| Formula | Symmetry | Case | Method | Remark | Result |
|---|---|---|---|---|---|
| gas-phase dissociation VCl3(OtBu) → VCl2(OtBu) + Cl | - | - | B2GP-PLYP-D3(BJ)//ωB97X-D3(BJ) | not checked against measurements | energy required to break the bond at T = 0 K 3.39 eV |
| clean α-Al2O3(0001) surface | - | band of the symmetric C-H stretch of CH3 bonded to N (2 modes per cell) at the reacting site after the step SiMe2(NMe2)2 → SiMe2(NMe2)* + NMe2*, 1.4 nm² cell | rev-vdW-DF2 | not checked against measurements; other bonds also changed, which the equation doesn't show; the product may have lower forms | infrared band strength per cell for out-of-plane polarisation 18 km/mol |
| zincblende SiGe | - | substitutional Nb on the Si site, an ordered alloy, charge 0, spin 1/2, about D2d symmetry, nucleus: Nb with 4 Ge at 2.54 Å, part of the defect and with the most spin | PBEsol on HSE06 geometries | transition-metal guests' couplings missed their lab check; the orbital term is left out, and may be large | anisotropic hyperfine constant b of ⁹³Nb (A∥ = a + 2b) -58.2 MHz |
| wurtzite ZnO | P63mc | Na on Zn's site next to Na on Zn's site, charge -1, spin 1/2, about Cs symmetry, nucleus: O with 2 Zn at 1.98 Å and 2 Na at 2.25 to 2.27 Å, with the most spin | r2SCAN on HSE06 geometries | - | C_Q(¹⁷O) -6.98 MHz; Voronoi spin population of the atom 0.502 electrons |
| rhombohedral LaAlO3 | R-3c | Ge on La's site | HSE | this method missed its lab check | highest stable charge state 1 e; lower limit of the stable charge states -1 e |
| an extra P atom in amorphous Ta2N | - | relaxed from the largest voids, mean over sites | r²SCAN | this method missed its lab check; a learned potential made the glass; the glass settled further at some sites; other atoms move most in some hops; an estimate, as the glass settled further at some sites; single hops understate the barrier to diffusion | transition-state solution energy for the easiest hop, relative to bulk phosphorus 0.20 eV |
| monoclinic HfO2 | P21/c | Sc on Hf's site, charge +1, spin 1, about C1 symmetry, nucleus: O with 2 Hf at 2.04 to 2.07 Å and 1 Sc at 2.16 Å, 2.56 Å from the atom with the most spin | DD-PBE0 on HSE06 geometries | a lower, rearranged state exists | isotropic part of the ¹⁷O hyperfine tensor -7.01 MHz; ¹⁷O dipolar hyperfine coupling T (A∥ = a_iso + 2T) -7.94 MHz; C_Q(¹⁷O) -1.65 MHz; Voronoi spin population of the atom 0.094 electrons |
| monoclinic indium gallium zinc oxide | P2/m | F interstitial next to substitutional Al on the Ga site, with its cations ordered, net spin 3 μB at charge +2 and 2 μB at charge +1 | HSE | the same atoms are lower as another defect; such energies were too low in their lab check | vertical emission energy for radiative electron capture at charge state +2 1.72 eV; vertical photoionization energy for hole emission from charge state +2 1.30 eV |
| Ta(NtBu)(NEt2)3 adsorbed on bare rutile TiO2(110) | - | coverage 0.65 per nm², reacted: split into TaC12H29N3 (on O) and C4H10N (on Ti), 1 Ta-N bond opened | ωB97M-V//r2SCAN+rVV10 | not checked against measurements; depends on the slab's thickness; other products may be lower | reactive adsorption energy E_ads vs. gas-phase adsorbate (more negative = stronger binding) -3.02 eV |
| ZrSiO4 | I41/amd | F on O's site next to La on Zr's site, charge -1, spin 1/2, about Cs symmetry, nucleus: O with 1 Si at 1.61 Å and 2 Zr at 2.18 to 2.21 Å, 2.21 Å from the atom with the most spin, mean of 2 alike | HSE | this charge is never the stable one | ¹⁷O A-tensor eigenvalue of smallest magnitude 2.06 MHz; ¹⁷O HFC principal value A_ii (second largest in magnitude) 7.84 MHz; largest-magnitude principal value of the ¹⁷O hyperfine tensor 8.28 MHz; core contribution to the ¹⁷O Fermi contact term 0.74 MHz |
| hydrogen-passivated germanium (111) surface | - | reaction CH3(g) + H* → CH4(g) (abstraction by a radical) at a surface Ge atom, 1.25 nm² cell | rev-vdW-DF2//r2SCAN+rVV10 | not checked against measurements | reactant adsorption energy (negative if bound) -0.12 eV; reaction energy from separated reactants to separated products -1.73 eV |
| near-interfacial N_Si defect with H incorporated in HfO2-on-Si(001) | - | 2.1 Å into the Si from interface 1, the upper (001) face of Si against HfO2 | HISS | one site in one model; its depth differs with its charge; not checked against measurements | energy gain on capture of a free H atom (positive if bound) without change of the charge state +1 2.59 eV; binding energy relative to an isolated H atom with the Fermi level at the Si valence band maximum (positive = bound) 3.61 eV |
| dissociation of adsorbed CH3CH2CH into adsorbed CH3CH2C and H on the Si/Ti-terminated Ti5Si3(0001) surface | - | - | rev-vdW-DF2 | not checked against measurements; the program warned about an electronic state | ΔE of reaction with adsorbates at infinite separation -1.07 eV |
| gaseous CuCl(NMe3) | - | name: chloro(trimethylamine)copper | binary-encounter-Bethe (BEB) theory on Hartree-Fock orbitals with an ωB97M-V threshold | not checked against measurements; its ionization threshold is unsure | Maxwellian electron-impact ionization rate coefficient at T_e = 2 eV 4.1e-16 m³/s; Maxwellian electron-impact ionization rate coefficient at T_e = 3 eV 3e-15 m³/s; Maxwellian electron-impact ionization rate coefficient at T_e = 5 eV 1.9e-14 m³/s; Maxwellian electron-impact ionization rate coefficient at T_e = 10 eV 9.9e-14 m³/s |
| thermal ALD of TiSi2 on Si/Ti-terminated C54-TiSi2(131) (axes a < b < c) from TiI4, then Si2H6 | - | doses: 10 Pa for 2 s then 100 Pa for 10 s, with 5 s purges | a mean-field microkinetic model on RPBE//rev-vdW-DF2 (worse than guessing on published processes) | this model missed its lab check; some by-products' volatility is assumed; saturation is unsure, as dense layers rebuild the surface; no growth of TiSi2; that may be false, as this functional puts deposition too far uphill | net Si GPC at 100 °C 0.00 atoms/nm²; net Ti GPC at 100 °C 0.00 atoms/nm²; net Si GPC at 200 °C 0.0053 atoms/nm²; net Ti GPC at 200 °C 0.00 atoms/nm² |
| Al(CH3)2Cl* → Al(CH3)2* + Cl* on Al/Co-terminated CoAl(110) with 6.6 preadsorbed CO per nm² | - | 0.91 nm² cell | harmonic transition-state theory on optB88-vdW//rev-vdW-DF2 | the same calculation in rev-vdW-DF2 missed its lab check on clean surfaces' barriers; any barrier to entering the layer is left out; may be too fast, as any rise to the separated fragments isn't counted | log₁₀ of the reaction probability per gas-surface collision at 300 °C, without blocking by the layer -1.9 |
| a single O adatom on bare GaAs(110) | - | - | transition-state theory on r2SCAN+rVV10 | this method missed its lab check on barriers; the saddle lies beneath the surface | rate constant k_hop(25 °C) per path, easiest direction 2.6e-19 s⁻¹; rate constant k_hop(100 °C) per path, easiest direction 5.6e-13 s⁻¹; rate constant k_hop(250 °C) per path, easiest direction 9.4e-06 s⁻¹; rate constant k_hop(400 °C) per path, easiest direction 0.097 s⁻¹ |
| O/W(110) at a coverage of 4.7 atoms/nm² | - | recoil ejection of WO from the surface, kick along the outward normal to the group WO as a whole with ligands that it shared with its neighbours, which has 10 W-W, 1 W-O and 2 O-W bonds to the surface and whose W lies 1.15 Å below the highest atom, 0.85 nm² cell at 0 K | PBEsol on r2SCAN geometries | the same calculation in r2SCAN missed its lab check on differences between elements' cohesive energies | frozen-fragment dissociation energy for loss of neutral WO 14.27 eV |
| a-In–Ga–Zn–O with cation ratio In:Ga:Zn = 1:1:2 | - | Ga atom (bonded to 4 O; 3.75 Å from the defect) at an O vacancy with one H 3.1 Å away (charge -1; as H on metal; the missing O was bonded to 2 Ga and 1 Zn; the metals nearest to the vacant site are In at 1.8 Å, Zn at 2.1 Å, Ga at 2.7 Å, In at 3.0 Å and Ga at 3.1 Å) | r²SCAN | not checked against measurements; a learned potential made the glass; it may ionize in a larger cell; metals trap two of the electrons, and in HSE06 such forms are almost never as stable as charge +1; without the cell's charged background, about 0.2 eV higher per unit of positive charge; with the core hole its sign may differ | initial-state Ga 1s binding energy relative to the average for gallium in the defect-free film -0.13 eV; Ga 1s binding energy shift in the initial-state approximation, relative to the same atom without the defect 0.08 eV |
| ScF3(100) surface at its five-coordinated site | - | reaction Sc(CH3COO)3* → Sc vacancy + Sc(CH3COO)3(g) at a top Sc atom (originally bonded to 5 F), 1.62 nm² cell | r2SCAN+rVV10 | not checked against measurements; a state may be metastable; includes a rearrangement of the surface; the vacancy's form may be peculiar to r2SCAN+rVV10 | energy change on desorption of the etch product 5.74 eV |
| bare tetragonal W2N(001), of the β-Mo2N type | - | recoil ejection of N from the surface, kick along the outward normal to the N atom, which has 5 N-W bonds to the surface and is outermost, 1.46 nm² cell at 0 K | PBEsol on r2SCAN geometries | not checked against measurements | energy cost of removing a neutral nitrogen atom with all atomic positions fixed 9.08 eV |
| fluorinated β-Ga2O3(010) with 11.6 F/nm² | - | ligand transfer F* + BCl3 → Cl* + BFCl2, which hands Cl to a top Ga atom (originally bonded to 3 F and 2 O), 1.37 nm² cell | rev-vdW-DF2//r2SCAN+rVV10 | r2SCAN+rVV10 missed its lab check on barriers; no saddle was found; the ligand ends on another atom; the surface is metastable, as it has a lower form | intrinsic activation energy (relative to the adsorbed reactant) 0.37 eV |
| elementary step HCOOH* → CHOH* + O* on N(CH3)2-covered Mo(110) with 4.5 preadsorbed N(CH3)2 per nm² | - | 1.12 nm² cell | rev-vdW-DF2 | this method missed its lab check on clean surfaces' barriers; the layer rearranges into a higher form than its reference, and a lower one may exist; any barrier to entering the layer is left out | apparent activation energy relative to the gas-phase reactant -0.65 eV |
| amorphous Ga-Zn oxide (Ga:Zn = 2:1) | - | O atom (neighbours Ga at 1.85 Å (which has 4 O), Ga at 1.92 Å (4 O), Zn at 1.95 Å (3 O); 1.98 Å from the defect) at an O vacancy (charge +2; the missing O was bonded to 2 Ga and 1 Zn; nearest metals Ga at 2.3 Å, Zn at 2.3 Å, Ga at 2.4 Å, Ga at 3.1 Å and Ga at 3.4 Å) | r²SCAN | such values missed their lab check; a learned potential made the glass | ¹⁷O QCC (C_Q) 5.50 MHz; quadrupolar asymmetry parameter η_Q 0.50 |
| α-cristobalite SiO2(101) surface with 4.9 single silanol groups per nm² | - | band of the Si-O stretch of OH bonded to Si (mixed with the motion of the slab's own bonds; bend of OH bonded to Si; the higher in wavenumber of 2 such; 6 modes per cell) at the reacting site before the step O-MoOCl3* + NH3 → O-MoOCl2(NH2)* + HCl (earlier: MoOCl4 binds at O-H and loses Cl as HCl), 1.6 nm² cell | rev-vdW-DF2 | such values missed their lab check in r2SCAN+rVV10 | ω_harm (intensity-weighted mean) 946 1/cm |
| Ni2Al3 | P-3m1 | free-standing 0.85 nm diameter [2-1-10] nanowire, 17 atoms per repeat, as Al10Ni7 | RPBE on rescaled r2SCAN geometries | this method missed its lab check on elements' work functions | workfunction ϕ 4.03 eV |
| cubic indium(III) phosphide | F-43m | germanium on the indium sublattice at the P-core 30° Shockley partial dislocation, Burgers vector 1/6⟨112⟩, line along ⟨110⟩, glide plane (111), core structure: glide set, with its core atoms paired along the line, one defect per 16.7 Å of line | r²SCAN | not checked against measurements; includes the potential of a charged line, which depends on the cell | Fermi level above the bulk VBM at which the defect at the core changes between charge states +1 and -1 0.79 eV |
| vacant As site close to the coherent, pseudomorphic In0.5Al0.5As/In0.5Ga0.5As(001) interface | - | 8.1 Å into the In0.5Al0.5As from interface 2, at a site bonded to 2 Al + 2 In | HSE | one site in one model; shallow levels aren't counted | lowest-energy charge state over the entire In0.5Ga0.5As bandgap 1 e |
| C diffusion along the coincidence interface of Rh(111) with two sheets of graphene | - | matched at 13:16 surface cells, rotated by 13.9°, graphene strained by -1.6% and -1.6% | RPBE+D4 | the same calculation in r2SCAN missed its lab check; an idealized interface; its electronic state is unsure; its dispersion energy is unsure | diffusion activation energy along [-101], including any defect formation 0.84 eV; diffusion activation energy along [1-21], including any defect formation 0.84 eV; minimum activation energy over directions, referenced to bulk diffusion -0.99 eV; difference between grain-boundary and bulk activation energies plus segregation energy (lowest-barrier direction) -1.34 eV |
| a-In-Ga-O (cation ratio In:Ga = 1:1) | - | O atom (bonded to 1 In and 2 Ga; 2.63 Å from the defect) at interstitial H (charge -1; as H on metal; nearest metals Ga at 1.5 Å, In at 2.3 Å, Ga at 3.2 Å, In at 3.3 Å and Ga at 3.3 Å) | r²SCAN | such values missed their lab check; a learned potential made the glass; usually not the lowest form at this charge | ¹⁷O QCC (C_Q) 4.18 MHz; quadrupolar asymmetry parameter η_Q 0.36 |
| cubic tantalum metal | Im-3m | N at a vacancy trap site, vacancies in equilibrium, under 1 bar each of NH3 and H2, if no compound forms | RPBE on rescaled r2SCAN geometries | not checked against measurements; beyond the dilute limit, so only a formal value | log10 of the nitrogen solubility (atoms per host atom) at 800 °C -1.5 |
| reaction Ni(EtCp)* → Ni* + (EtCp)* on Ni/Si-terminated NiSi(010) (axes b < a < c) | - | - | harmonic transition-state theory on optB88-vdW//rev-vdW-DF2 | the same calculation in rev-vdW-DF2 missed its lab check on barriers | lg(k_fwd/s⁻¹) at 200 °C 5.9; lg(k_fwd/s⁻¹) at 300 °C 7.1; lg(k_fwd/s⁻¹) at 400 °C 8.0; 300 °C reverse rate constant per site at unit coverages, log10(k/s⁻¹) 5.3 |